Relaxed structures from a DFT study of Ni on Ga's site in Ga3AlAs4 (P-43m)

They can include metastable forms and reference structures, such as a clean host or a free molecule. Learned potentials proposed many of the starting structures, and made any amorphous part.

A periodic cell (Al6As24Ga17Ni, charge -1, atomic moments summing to 1.6 μB), relaxed in r2SCAN with forces of up to 0.14 eV/Å left:
48
Lattice="-5.6712 -5.6712 5.6712 -5.6712 5.6712 5.6712 -5.6712 0 -11.3425" pbc="T T T"
As -7.077 -1.388 -9.921
Ga -8.488 0.034 -8.477
As -9.917 -1.409 -7.086
As -7.087 1.501 -7.093
Al -11.31 -5.634 -5.658
Ga -8.485 -2.859 -5.698
Al -5.699 0.04 -5.687
Al -11.355 -0.038 -5.632
Ga -8.524 2.811 -5.647
As -9.917 -4.18 -4.254
As -7.091 -1.409 -4.271
As -12.666 -1.506 -4.166
As -9.939 1.409 -4.236
Ga -14.134 -0.047 -2.854
Ni -11.335 -2.97 -2.842
Ga -5.678 -2.829 -2.848
Ga -8.55 -0.051 -2.819
Ga -2.832 0.013 -2.835
Ga -11.34 2.844 -2.836
Ga -5.676 2.84 -2.833
As -10.021 -1.506 -1.499
As -7.088 -4.248 -1.416
As -15.59 -1.411 -1.402
As -4.251 -1.413 -1.418
As -12.74 1.409 -1.434
As -7.106 1.406 -1.428
As -9.932 4.284 -1.421
Ga -8.54 -2.81 -0.035
Al -11.327 -0.037 -0.035
Al -5.674 0.011 0.001
Ga -8.514 2.847 -0.013
As -9.924 -4.245 1.416
As -12.763 -1.412 1.416
As -7.096 -1.414 1.407
As -9.93 1.412 1.402
As -4.251 1.422 1.416
As -7.086 4.255 1.42
Ga -5.661 -2.829 2.833
Ga -14.188 0.031 2.805
Ga -8.506 0.011 2.836
Ga -5.66 2.839 2.849
As -7.084 -4.243 4.258
As -9.916 -1.413 4.267
As -7.08 1.41 4.272
Ga -8.471 -2.809 5.707
Al -11.338 0.012 5.673
Ga -8.497 2.847 5.683
As -9.904 1.408 7.099

A periodic cell (Al6As24Ga17Ni, charge +1, atomic moments summing to 1.5 μB), relaxed in r2SCAN with forces of up to 0.11 eV/Å left:
48
Lattice="-5.6712 -5.6712 5.6712 -5.6712 5.6712 5.6712 -5.6712 0 -11.3425" pbc="T T T"
As -7.081 -1.395 -9.918
As -9.89 -1.403 -7.098
As -7.055 1.546 -7.129
As -9.947 4.274 -7.05
Ga -8.474 -2.831 -5.699
Al -11.325 -0.048 -5.653
Al -5.636 0.058 -5.696
Ga -8.533 2.852 -5.646
As -7.067 -1.401 -4.294
As -9.962 -4.123 -4.2
As -12.726 -1.54 -4.205
As -9.94 1.398 -4.244
Ga -8.517 -0.045 -2.866
Ni -11.343 -2.83 -2.833
Ga -14.165 -0.044 -2.813
Ga -2.83 -0.011 -2.837
Ga -5.697 2.829 -2.829
Ga -11.34 2.85 -2.835
As -9.966 -1.539 -1.457
As -4.246 -1.424 -1.418
As -12.742 1.398 -1.43
As -7.117 1.386 -1.425
As -9.925 4.275 -1.424
Ga -8.476 -2.858 0.018
Al -11.36 -0.047 -0.016
Al -5.675 -0.009 -0.006
Ga -8.506 2.837 -0.012
As -9.917 -4.238 1.435
As -12.792 -1.401 1.436
As -7.081 -1.418 1.421
As -9.916 1.39 1.384
As -4.277 1.426 1.414
As -7.086 4.244 1.419
Ga -5.641 -2.84 2.826
Ga -8.506 -0.005 2.834
Ga -2.81 0.055 2.812
Ga -11.322 2.831 2.81
Ga -14.196 0.056 2.857
Ga -5.685 2.831 2.863
As -7.088 -4.236 4.239
As -9.932 -1.418 4.248
As -12.732 1.426 4.258
As -7.091 1.387 4.286
Ga -8.532 -2.856 5.649
Al -5.697 -5.612 5.696
Al -11.333 -0.007 5.679
Ga -8.5 2.837 5.679
As -9.892 1.392 7.095

A periodic cell (Al6As24Ga17Ni, charge +3), relaxed in r2SCAN:
48
Lattice="-5.6712 -5.6712 5.6712 -5.6712 5.6712 5.6712 -5.6712 0 -11.3425" pbc="T T T"
As -7.045 1.52 -7.174
Ga -8.495 -2.788 -5.691
Al -11.307 -0.018 -5.662
Al -5.614 0.041 -5.698
Ga -8.514 2.879 -5.654
As -7.073 -1.393 -4.285
As -9.927 1.415 -4.254
As -12.701 -1.527 -4.16
As -9.985 -4.133 -4.149
Ga -8.488 0.003 -2.885
Ni -11.35 -2.825 -2.825
Ga -14.189 0.001 -2.784
Ga -2.833 -0.019 -2.84
Ga -5.679 2.829 -2.814
Ga -11.34 2.857 -2.834
As -9.983 -1.527 -1.508
As -15.612 -1.388 -1.377
As -4.25 -1.422 -1.428
As -12.756 1.421 -1.412
As -7.108 1.401 -1.416
As -9.913 4.255 -1.411
Ga -8.479 -2.89 0.012
Al -11.377 -0.017 -0.009
Al -5.675 -0.018 -0.016
Al -0.059 0.042 0.03
Ga -8.487 2.826 0.015
As -9.924 -4.236 1.436
As -12.768 -1.403 1.436
As -7.092 -1.418 1.402
As -1.428 -1.42 1.414
As -9.902 1.383 1.392
As -4.284 1.429 1.421
As -7.08 4.249 1.429
Ga -5.653 -2.85 2.809
Ga -8.5 -0.023 2.832
Ga -2.829 0.017 2.781
Ga -11.322 2.826 2.795
Ga -14.181 0.02 2.891
Ga -5.685 2.831 2.873
As -7.086 -4.237 4.236
As -4.249 -1.407 4.24
As -12.723 1.428 4.25
As -9.914 -1.412 4.263
As -7.093 1.382 4.274
Ga -8.515 2.819 5.647
Ga -8.53 -2.886 5.652
Al -11.333 -0.017 5.685
As -9.896 1.398 7.08

A periodic cell (Al6As24Ga17Ni, charge -3), relaxed in r2SCAN:
48
Lattice="-5.6712 -5.6712 5.6712 -5.6712 5.6712 5.6712 -5.6712 0 -11.3425" pbc="T T T"
Ga -8.445 0.019 -8.429
As -6.951 1.494 -7.201
As -9.909 -1.431 -7.067
Al -5.734 0.007 -5.707
Ga -8.441 2.731 -5.738
Ga -8.549 -2.932 -5.624
Al -11.373 -0.051 -5.629
As -7.11 -1.43 -4.258
As -9.908 1.39 -4.264
As -4.253 1.4 -4.278
As -12.737 4.258 -4.255
As -10.038 -4.175 -4.163
As -12.63 -1.527 -4.168
Ni -11.329 -2.847 -2.849
Ga -5.698 -2.839 -2.84
Ga -8.561 -0.062 -2.776
Ga -2.823 0.013 -2.843
Ga -11.329 2.794 -2.845
As -10.036 -1.527 -1.52
As -7.118 -4.261 -1.427
As -15.551 -1.432 -1.429
As -4.252 -1.415 -1.423
As -12.752 1.395 -1.424
As -7.073 1.418 -1.428
As -9.926 4.26 -1.432
Ga -8.562 -2.774 -0.054
Al -11.291 -0.05 -0.056
Al -16.931 0.006 0.019
Al -5.655 0.019 0.013
Ga -8.506 2.844 -0.021
As -12.755 -1.435 1.377
As -7.08 -1.416 1.414
As -9.931 1.423 1.407
As -4.207 1.409 1.416
As -7.07 4.254 1.407
Ga -14.218 0.02 2.738
Ga -11.337 -2.829 2.805
Ga -5.656 -2.827 2.849
Ga -8.498 0.017 2.827
Ga -5.629 2.831 2.828
As -9.914 -1.417 4.243
As -7.064 1.419 4.249
As -7.067 -4.268 4.263
Al -11.339 0.019 5.645
Ga -8.436 -2.778 5.711
Ga -8.487 2.844 5.673
As -9.919 1.42 7.081
Ga -8.431 -0.059 8.431

A periodic cell (Al6As24Ga17Ni, charge -2, atomic moments summing to 0.9 μB), relaxed in r2SCAN with forces of up to 0.13 eV/Å left:
48
Lattice="-5.6712 -5.6712 5.6712 -5.6712 5.6712 5.6712 -5.6712 0 -11.3425" pbc="T T T"
As -7.074 -1.392 -9.916
Ga -8.459 0.055 -8.452
As -9.892 -1.411 -7.079
As -7.014 1.526 -7.144
As -9.918 4.252 -7.075
Ga -8.509 -2.899 -5.662
Al -5.715 0.043 -5.697
Ga -8.499 2.771 -5.685
Al -11.295 -5.633 -5.649
Al -11.367 -0.058 -5.632
As -7.09 -1.417 -4.269
As -4.256 1.42 -4.254
As -9.994 -4.151 -4.207
As -12.689 -1.535 -4.206
As -9.932 1.388 -4.238
Ga -14.128 -0.074 -2.883
Ni -11.331 -2.842 -2.837
Ga -5.684 -2.829 -2.838
Ga -8.553 -0.075 -2.79
Ga -2.834 0.011 -2.836
Ga -11.34 2.822 -2.836
As -9.993 -1.527 -1.456
As -7.103 -4.247 -1.413
As -4.253 -1.412 -1.409
As -12.747 1.388 -1.434
As -7.099 1.409 -1.426
As -9.935 4.281 -1.425
Ga -8.525 -2.79 -0.005
Al -11.313 -0.052 -0.033
Al -5.671 0.017 0.014
Ga -8.517 2.848 -0.018
As -12.788 -1.412 1.406
As -7.076 -1.412 1.434
As -9.934 1.42 1.407
As -4.236 1.423 1.411
As -7.085 4.257 1.413
Ga -11.365 -2.824 2.818
Ga -8.506 0.018 2.837
Ga -14.221 0.055 2.778
Ga -5.653 2.837 2.84
Ga -5.648 -2.824 2.853
As -9.936 -1.413 4.241
As -7.082 -4.253 4.255
As -7.076 1.416 4.27
Ga -8.483 -2.792 5.675
Al -11.341 0.017 5.66
Ga -8.494 2.847 5.69
As -9.912 1.409 7.098

A periodic cell (Al6As24Ga17Ni, charge +2, atomic moments summing to 0.8 μB), relaxed in r2SCAN:
48
Lattice="-5.6712 -5.6712 5.6712 -5.6712 5.6712 5.6712 -5.6712 0 -11.3425" pbc="T T T"
As -7.078 -1.398 -9.92
As -9.899 -1.408 -7.103
As -7.062 1.551 -7.143
Ga -8.469 -2.824 -5.716
Al -11.301 -0.041 -5.652
Al -5.626 0.049 -5.703
Ga -8.52 2.857 -5.643
As -7.073 -1.399 -4.303
As -9.938 -4.121 -4.197
As -12.689 -1.532 -4.161
As -9.928 1.411 -4.25
Ga -8.504 -0.03 -2.883
Ni -11.334 -2.881 -2.839
Ga -14.167 -0.033 -2.801
Ga -2.823 -0.019 -2.843
Ga -11.334 2.848 -2.84
Ga -5.679 2.827 -2.821
As -9.992 -1.528 -1.506
As -15.604 -1.397 -1.375
As -4.243 -1.429 -1.429
As -12.739 1.408 -1.433
As -7.113 1.389 -1.43
As -9.919 4.27 -1.427
Ga -8.485 -2.888 -0.002
Al -11.369 -0.038 -0.024
Al -5.671 -0.015 -0.018
Ga -8.494 2.831 -0.007
As -9.918 -4.243 1.431
As -12.77 -1.406 1.432
As -7.09 -1.423 1.398
As -9.907 1.383 1.381
As -4.28 1.419 1.418
As -7.074 4.24 1.42
Ga -5.644 -2.848 2.812
Ga -8.497 -0.015 2.829
Ga -2.817 0.035 2.801
Ga -11.323 2.832 2.791
Ga -14.176 0.028 2.863
Ga -5.675 2.833 2.871
As -7.076 -4.241 4.238
As -12.722 1.423 4.244
As -9.907 -1.42 4.264
As -7.083 1.378 4.282
Al -5.695 -5.622 5.696
Ga -8.515 -2.889 5.663
Al -11.326 -0.01 5.68
Ga -8.495 2.831 5.664
As -9.882 1.394 7.088

A periodic cell (Al12As48Ga35Ni, charge +1, atomic moments summing to 1.5 μB), relaxed in r2SCAN:
96
Lattice="5.6712 11.3425 5.6712 5.6712 5.6712 -11.3425 -5.6712 11.3425 -5.6712" pbc="T T T"
As 1.358 18.477 -15.545
Ga 2.834 11.36 -14.174
Ga -0.003 14.189 -14.178
Ga 2.817 17.042 -14.178
As 1.417 15.601 -12.762
As 4.252 18.435 -12.758
As 4.245 24.1 -12.757
Al 0.002 17.037 -11.361
Ga 2.815 19.872 -11.363
Al 5.663 5.697 -11.329
Ga 2.862 8.535 -11.318
Al 5.667 11.334 -11.31
Al 0.004 11.356 -11.343
Ga 2.838 14.187 -11.339
Al 5.671 17.021 -11.338
Al 5.667 22.691 -11.339
As 1.424 12.758 -9.918
As 7.088 12.767 -9.923
As -1.428 15.611 -9.933
As 4.255 15.601 -9.923
As 1.416 18.436 -9.931
As 4.245 21.275 -9.931
As 4.335 9.849 -9.837
Ga 2.845 5.698 -8.512
Ni 5.681 8.478 -8.495
Ga 2.866 11.343 -8.511
Ga 8.484 11.342 -8.497
Ga -2.842 11.356 -8.509
Ga -0.004 14.197 -8.503
Ga 5.676 14.186 -8.502
Ga 2.841 17.026 -8.507
Ga 8.5 17.027 -8.505
Ga 0.007 19.852 -8.503
Ga 5.673 19.861 -8.504
Ga 2.837 22.7 -8.511
As 7.021 9.862 -7.162
As 4.302 7.133 -7.146
As 1.42 9.936 -7.106
As -1.434 12.768 -7.074
As 4.26 12.767 -7.084
As 1.419 15.607 -7.089
As 7.091 15.604 -7.086
As 4.256 18.441 -7.086
As 9.923 18.442 -7.087
As 1.422 21.276 -7.092
As 7.097 21.28 -7.081
As 4.253 24.113 -7.087
Ga 2.83 2.843 -5.674
Al 0.002 5.682 -5.675
Ga -2.844 8.517 -5.674
Ga 2.859 8.535 -5.696
Al 5.679 11.331 -5.697
Al 0 11.352 -5.669
Ga 2.836 14.19 -5.667
Ga 8.507 14.184 -5.671
Al -0.004 17.015 -5.662
Al 5.674 17.024 -5.674
Ga 2.833 19.856 -5.668
Ga -2.859 14.203 -5.648
As 1.431 7.097 -4.27
As -1.426 9.935 -4.259
As 4.267 9.929 -4.255
As 1.419 12.764 -4.256
As 7.084 12.755 -4.271
As 4.26 15.608 -4.255
As 9.921 15.606 -4.254
As 1.412 18.436 -4.253
As 7.089 18.445 -4.26
As 4.251 21.284 -4.259
As -1.424 15.599 -4.236
Ga -0.006 2.846 -2.841
Ga 2.839 5.686 -2.832
Ga 0.005 8.525 -2.836
Ga 2.842 11.351 -2.836
Ga 0.006 14.182 -2.824
Ga 5.674 14.18 -2.843
Ga 2.834 17.023 -2.833
Ga -0.007 19.858 -2.829
Ga 5.663 19.858 -2.841
As 1.402 4.263 -1.414
As -1.405 7.083 -1.405
As 4.255 7.091 -1.408
As 1.421 9.933 -1.415
As 4.258 12.764 -1.415
As 1.419 15.609 -1.415
As 7.092 15.608 -1.425
As 4.256 18.438 -1.418
As 1.41 21.287 -1.413
Ga 2.843 8.517 0.005
Al 5.674 11.343 -0.003
Ga 2.839 14.188 0
As 4.251 9.938 1.426
As 1.414 12.771 1.413
As 7.077 12.766 1.415
As 4.25 15.615 1.416
As 1.412 18.442 1.413

A periodic cell (Al12As48Ga35Ni, charge -1, atomic moments summing to 1.6 μB), relaxed in r2SCAN:
96
Lattice="5.6712 11.3425 5.6712 5.6712 5.6712 -11.3425 -5.6712 11.3425 -5.6712" pbc="T T T"
Al 0.027 17.055 -16.97
As 1.365 18.476 -15.484
Ga 0.003 14.195 -14.176
As 1.42 15.61 -12.757
As 4.255 18.429 -12.755
As 4.237 24.094 -12.761
Ga 2.813 19.869 -11.368
Ga 2.842 8.549 -11.332
Al -0.008 11.352 -11.347
Al 5.637 11.35 -11.346
Ga 2.83 14.188 -11.346
Al -0.011 17.021 -11.343
Al 5.668 22.693 -11.343
As 4.259 9.946 -9.927
As 7.082 12.744 -9.92
As 1.401 12.774 -9.931
As -1.423 15.599 -9.917
As 4.259 15.6 -9.923
As 1.421 18.432 -9.925
As 4.248 21.272 -9.936
Ni 5.605 8.556 -8.573
Ga 2.88 5.716 -8.472
Ga 0.016 8.511 -8.504
Ga -2.833 11.346 -8.499
Ga 2.835 11.345 -8.54
Ga 8.464 11.296 -8.474
Ga -0.009 14.183 -8.502
Ga 5.673 14.172 -8.504
Ga 2.835 17.018 -8.506
Ga 8.512 17.022 -8.495
Ga 5.664 19.86 -8.514
Ga 2.834 22.69 -8.513
As 4.37 7.13 -7.132
As 7.02 9.823 -7.147
As 1.433 9.931 -7.086
As 4.256 12.747 -7.091
As -1.429 12.77 -7.076
As 1.414 15.603 -7.081
As 7.089 15.597 -7.083
As 4.258 18.434 -7.084
As 9.926 18.439 -7.07
As 1.412 21.27 -7.09
As 7.075 21.277 -7.096
As 4.248 24.112 -7.093
Ga 2.829 2.844 -5.67
Al 0.007 5.676 -5.672
Ga -2.833 8.518 -5.672
Ga 2.883 8.472 -5.718
Al 0.005 11.345 -5.681
Al 5.694 11.302 -5.709
Ga 2.839 14.172 -5.678
Ga 8.517 14.186 -5.66
Al -0.008 17.013 -5.66
Al 5.683 17.023 -5.664
Ga 2.835 19.854 -5.67
Ga -2.879 14.145 -5.621
As 1.43 7.095 -4.268
As -1.403 9.93 -4.262
As 4.252 9.924 -4.27
As 1.419 12.759 -4.254
As 7.082 12.751 -4.273
As -1.43 15.596 -4.252
As 4.256 15.6 -4.26
As 7.103 18.438 -4.253
As 4.258 21.27 -4.25
As 9.93 15.618 -4.249
As 1.414 18.436 -4.248
Ga -2.839 11.354 -2.855
Ga 0.003 2.841 -2.817
Ga -2.838 5.677 -2.838
Ga 2.824 5.669 -2.83
Ga 0.011 8.512 -2.849
Ga 5.665 8.507 -2.845
Ga 2.845 11.339 -2.84
Ga -0.008 14.178 -2.837
Ga 5.678 14.179 -2.844
Ga 2.839 17.016 -2.832
Ga -0.007 19.852 -2.821
As 1.416 4.258 -1.395
As -1.42 7.108 -1.434
As 4.253 7.087 -1.413
As 1.424 9.927 -1.413
As 4.258 12.765 -1.415
As 1.413 15.6 -1.416
As 7.094 15.61 -1.426
As 4.257 18.437 -1.416
As 1.407 21.285 -1.405
Ga 2.831 8.497 0.012
Al 0.001 11.346 -0.002
Al 5.673 11.346 0.003
Ga 2.838 14.186 0.004
As 4.253 9.93 1.419
As 1.418 12.761 1.419
As 7.085 12.764 1.423
As 4.262 15.602 1.419
As 1.415 18.44 1.414

A periodic cell (Al12As48Ga35Ni, charge -2, atomic moments summing to 0.9 μB), relaxed in r2SCAN:
96
Lattice="5.6712 11.3425 5.6712 5.6712 5.6712 -11.3425 -5.6712 11.3425 -5.6712" pbc="T T T"
As 1.326 18.45 -15.522
Ga 2.83 11.342 -14.173
Ga 0.005 14.194 -14.178
As 1.419 15.613 -12.762
As 4.232 18.422 -12.755
As 4.245 24.085 -12.76
Ga 2.819 14.177 -11.355
Al -0.032 17.046 -11.376
Ga 2.803 19.896 -11.369
Ga 2.874 8.555 -11.312
Al 5.616 11.301 -11.311
Al 5.658 17.013 -11.35
Al 5.671 22.687 -11.336
As 4.306 9.858 -9.862
As 7.078 12.722 -9.918
As 1.405 12.761 -9.929
As -1.415 15.603 -9.927
As 4.252 15.587 -9.927
As 1.418 18.429 -9.937
As 7.085 18.424 -9.924
As 4.26 21.264 -9.923
Ga 2.867 11.312 -8.568
Ga 2.899 5.727 -8.461
Ga 0.03 8.504 -8.505
Ni 5.707 8.548 -8.548
Ga -2.824 11.328 -8.5
Ga -0.012 14.17 -8.512
Ga 5.67 14.154 -8.506
Ga 2.825 17.011 -8.515
Ga 8.512 17.01 -8.496
Ga 5.672 19.857 -8.503
Ga 2.844 22.688 -8.508
Ga 8.453 11.281 -8.447
As 4.382 7.174 -7.179
As 1.448 9.925 -7.092
As 7.001 9.85 -7.111
As 4.257 12.731 -7.089
As -1.42 12.755 -7.078
As 1.41 15.589 -7.084
As 7.086 15.585 -7.084
As 4.255 18.421 -7.088
As 9.925 18.422 -7.072
As 1.411 21.262 -7.094
As 7.085 21.262 -7.086
As 4.252 24.11 -7.085
Ga 2.83 2.841 -5.664
Al 0.009 5.663 -5.666
Ga 2.892 8.448 -5.728
Ga -2.82 8.508 -5.678
Al 0.01 11.32 -5.688
Al 5.717 11.322 -5.685
Al -5.628 11.355 -5.654
Ga 2.841 14.157 -5.683
Ga 8.524 14.181 -5.655
Al -0.021 16.989 -5.662
Al 5.686 17.017 -5.663
Ga 2.834 19.844 -5.674
Al 5.672 22.687 -5.679
Ga -2.891 14.106 -5.618
As 1.429 7.083 -4.263
As -1.4 9.918 -4.256
As 4.256 9.919 -4.278
As 1.414 12.746 -4.255
As 4.256 15.59 -4.261
As 9.933 15.613 -4.254
As 1.414 18.411 -4.26
As 7.111 18.429 -4.259
As 4.264 21.257 -4.258
As 7.088 12.768 -4.243
As -1.445 15.581 -4.249
Ga 5.662 8.497 -2.853
Ga -2.863 11.363 -2.891
Ga 0.004 2.826 -2.811
Ga 2.818 5.651 -2.83
Ga 0.006 8.492 -2.845
Ga 2.844 11.32 -2.846
Ga -0.022 14.159 -2.836
Ga 5.68 14.185 -2.825
Ga 2.839 17 -2.832
Ga -0.002 19.827 -2.831
As 1.413 4.245 -1.388
As -1.414 7.084 -1.418
As 4.248 7.077 -1.414
As 1.416 9.918 -1.412
As 4.253 12.751 -1.415
As 1.408 15.585 -1.416
As 7.102 15.612 -1.423
As 4.266 18.422 -1.422
As 1.414 21.252 -1.426
Ga 2.82 8.48 0.014
Al 5.672 11.333 0.004
Ga 2.838 14.176 0.007
As 4.252 9.912 1.417
As 7.089 12.749 1.424
As 4.261 15.592 1.427
As 1.423 18.436 1.412

A periodic cell (Al12As48Ga35Ni, atomic moments summing to 2.2 μB), relaxed in r2SCAN:
96
Lattice="5.6712 11.3425 5.6712 5.6712 5.6712 -11.3425 -5.6712 11.3425 -5.6712" pbc="T T T"
As 1.362 18.484 -15.532
Ga 2.819 17.026 -14.182
As 1.41 15.597 -12.761
As 4.239 24.092 -12.762
As 4.256 12.748 -12.746
Al -0.005 17.033 -11.362
Ga 2.823 19.846 -11.36
Al 5.678 5.693 -11.321
Ga 2.852 8.501 -11.331
Al 0.003 11.345 -11.342
Al 5.67 11.322 -11.32
Ga 2.836 14.181 -11.343
Al 5.669 17.016 -11.342
Al 5.666 22.687 -11.343
As 4.301 9.867 -9.877
As 1.429 12.75 -9.926
As -1.409 15.6 -9.935
As 4.256 15.598 -9.926
As 1.411 18.431 -9.926
As 4.25 21.267 -9.93
Ga 2.853 5.688 -8.5
Ni 5.669 8.512 -8.507
Ga -2.836 11.341 -8.501
Ga 2.856 11.323 -8.506
Ga 8.485 11.32 -8.508
Ga 0.002 14.173 -8.508
Ga 5.673 14.179 -8.504
Ga 2.836 17.015 -8.509
Ga 8.505 17.013 -8.506
Ga 5.672 19.847 -8.504
Ga 2.837 22.686 -8.508
Ga 5.671 25.518 -8.507
As 4.31 7.142 -7.147
As 1.416 9.923 -7.086
As 7.04 9.864 -7.139
As -1.425 12.761 -7.077
As 4.253 12.762 -7.086
As 1.411 15.6 -7.091
As 7.09 15.597 -7.084
As 4.252 18.431 -7.086
As 1.416 21.27 -7.088
As 7.095 21.269 -7.08
As 4.252 24.103 -7.084
Ga 2.831 2.839 -5.671
Al 0.003 5.67 -5.67
Ga -2.834 8.508 -5.67
Ga 2.853 8.498 -5.693
Al -0.002 11.339 -5.67
Al 5.671 11.319 -5.696
Ga 2.832 14.182 -5.673
Ga 8.509 14.177 -5.666
Al -0.004 17.014 -5.67
Al 5.674 17.016 -5.672
Ga 2.832 19.851 -5.67
Ga -2.858 14.169 -5.648
As 1.425 7.088 -4.259
As 4.252 9.921 -4.26
As 7.084 12.745 -4.269
As 1.415 12.759 -4.258
As -1.419 15.593 -4.257
As 4.258 15.599 -4.257
As 9.93 15.602 -4.252
As 1.413 18.43 -4.252
As 4.254 21.273 -4.256
As -1.419 9.926 -4.248
As 7.086 18.431 -4.249
Ga 0.006 2.835 -2.835
Ga -2.835 5.672 -2.834
Ga 2.838 5.667 -2.836
Ga 0.003 8.502 -2.828
Ga 5.668 8.507 -2.836
Ga 2.837 11.343 -2.84
Ga 0.003 14.18 -2.835
Ga 5.672 14.173 -2.845
Ga 2.836 17.013 -2.834
Ga -0.005 19.847 -2.829
Ga 5.667 19.85 -2.834
As 1.418 4.253 -1.412
As 4.25 7.087 -1.416
As 1.415 9.929 -1.416
As -1.415 12.757 -1.424
As 4.255 12.759 -1.419
As 1.416 15.601 -1.412
As 7.09 15.601 -1.422
As 4.254 18.427 -1.413
As 1.41 21.274 -1.405
Ga 2.836 8.51 0.002
Al 5.67 11.342 -0.001
Ga 2.838 14.18 0
As 1.416 7.09 1.417
As 4.256 9.927 1.42
As 1.417 12.761 1.416
As 7.089 12.754 1.416
As 4.256 15.598 1.418
As 1.417 18.429 1.415
As 4.261 12.756 4.251

A periodic cell (Al6As24Ga17Ni, charge -1, atomic moments summing to 1.6 μB), relaxed in r2SCAN:
48
Lattice="-5.6712 -5.6712 5.6712 -5.6712 5.6712 5.6712 -5.6712 0 -11.3425" pbc="T T T"
As -7.1 1.404 -7.165
As -9.943 -1.445 -7.068
Al -5.708 0.008 -5.71
Ga -8.493 2.798 -5.709
Al -11.328 -5.64 -5.639
Ga -8.539 -2.87 -5.627
Al -11.353 -0.034 -5.629
As -7.091 -1.413 -4.258
As -9.918 1.421 -4.255
As -10.012 -4.175 -4.177
As -12.669 -1.5 -4.175
Ga -14.131 -0.03 -2.853
Ga -2.848 0 -2.858
Ga -5.683 -2.837 -2.843
Ga -8.477 0.032 -2.821
Ga -11.348 2.826 -2.835
Ni -11.341 -2.839 -2.705
As -9.909 -1.411 -1.501
As -15.585 -1.393 -1.4
As -4.258 -1.419 -1.42
As -12.765 1.418 -1.402
As -7.053 1.457 -1.425
As -9.925 4.261 -1.43
Ga -8.52 -2.803 -0.04
Al -11.313 -0.023 -0.044
Al -5.67 0.009 0.003
Ga -8.51 2.842 -0.004
As -9.932 -4.25 1.382
As -12.768 -1.407 1.382
As -7.081 -1.426 1.418
As -1.42 -1.415 1.413
As -9.928 1.412 1.412
As -4.245 1.413 1.419
As -7.076 4.25 1.415
Ga -11.328 -2.803 2.805
Ga -14.21 0.029 2.792
Ga -8.499 0.005 2.837
Ga -5.645 2.842 2.849
Ga -5.679 -2.857 2.853
Ga -2.86 -0.036 2.861
As -12.767 1.407 4.248
As -7.109 -4.274 4.258
As -9.906 -1.419 4.264
As -7.069 1.409 4.262
Ga -8.465 -2.813 5.712
Al -11.334 0.006 5.665
Ga -8.499 2.831 5.665
As -9.911 1.408 7.094

A periodic cell (Al6As24Ga17Ni, charge +1, net moment 2 μB), relaxed in HSE06:
48
Lattice="-5.6712 -5.6712 5.6712 -5.6712 5.6712 5.6712 -5.6712 0 -11.3425" pbc="T T T"
As -7.078 -1.4 -9.923
As -9.894 -1.395 -7.099
As -7.07 1.542 -7.114
As -9.946 4.278 -7.054
Ga -8.474 -2.825 -5.704
Al -11.327 -0.045 -5.654
Al -5.632 0.055 -5.701
Al -11.361 -5.615 -5.644
Ga -8.537 2.863 -5.639
As -7.069 -1.395 -4.297
As -9.949 -4.13 -4.209
As -12.741 -1.525 -4.212
As -9.941 1.397 -4.245
Ga -8.516 -0.04 -2.869
Ni -11.342 -2.825 -2.833
Ga -14.168 -0.034 -2.812
Ga -2.829 -0.012 -2.836
Ga -11.34 2.847 -2.834
Ga -5.692 2.828 -2.831
As -9.958 -1.524 -1.438
As -4.244 -1.427 -1.415
As -12.742 1.4 -1.427
As -7.115 1.386 -1.425
As -9.923 4.269 -1.424
Ga -8.474 -2.865 0.02
Al -11.36 -0.039 -0.012
Al -5.673 -0.01 -0.01
Ga -8.511 2.829 -0.008
As -9.919 -4.245 1.432
As -12.783 -1.397 1.437
As -7.079 -1.417 1.416
As -9.922 1.386 1.393
As -4.279 1.422 1.412
As -7.088 4.239 1.417
Ga -5.644 -2.838 2.826
Ga -8.507 -0.012 2.835
Ga -2.808 0.051 2.804
Ga -11.324 2.838 2.812
Ga -14.194 0.051 2.855
Ga -5.683 2.833 2.861
As -7.083 -4.242 4.242
As -9.936 -1.419 4.255
As -12.73 1.423 4.254
As -7.087 1.382 4.278
Ga -8.532 -2.863 5.647
Al -11.338 -0.006 5.682
Ga -8.497 2.83 5.677
As -9.897 1.393 7.094

A periodic cell (Al6As24Ga17Ni, net moment 3 μB), relaxed in HSE06:
48
Lattice="-5.6712 -5.6712 5.6712 -5.6712 5.6712 5.6712 -5.6712 0 -11.3425" pbc="T T T"
Ga -8.488 0.012 -8.508
As -9.919 -1.409 -7.086
As -7.049 1.461 -7.13
Al -11.337 -5.649 -5.651
Ga -8.52 -2.843 -5.663
Al -11.337 -0.013 -5.656
Al -5.665 0.018 -5.687
Ga -8.493 2.833 -5.678
As -7.089 -1.408 -4.271
As -9.92 1.416 -4.259
As -9.975 -4.195 -4.198
As -12.711 -1.461 -4.207
Ni -11.347 -2.829 -2.824
Ga -14.162 -0.013 -2.832
Ga -8.514 -0.011 -2.844
Ga -2.832 -0.003 -2.837
Ga -11.341 2.837 -2.836
Ga -5.672 2.835 -2.837
As -9.967 -1.457 -1.46
As -15.593 -1.405 -1.402
As -4.253 -1.42 -1.417
As -12.761 1.418 -1.413
As -7.092 1.409 -1.419
As -9.922 4.257 -1.416
Ga -8.515 -2.838 -0.017
Al -11.346 -0.012 -0.014
Al -5.672 -0.001 -0.001
Ga -8.506 2.831 0
As -9.921 -4.253 1.417
As -12.763 -1.407 1.419
As -7.092 -1.421 1.409
As -9.925 1.405 1.411
As -4.254 1.415 1.416
As -7.082 4.249 1.417
Ga -5.665 -2.837 2.834
Ga -14.197 0.018 2.829
Ga -8.505 -0.006 2.836
Ga -11.344 2.837 2.824
Ga -5.662 2.837 2.846
As -7.085 -4.254 4.255
As -9.919 -1.421 4.262
As -12.754 1.414 4.251
As -7.082 1.405 4.26
Ga -8.49 -2.836 5.685
Al -11.339 0 5.672
Ga -8.503 2.83 5.67
As -9.916 1.409 7.09
As -7.084 4.257 7.084
